DFT results

According to r2SCAN, Li2O2 [Pnnm] has a magnetic moment per atom of 0.00 μ_B/atom.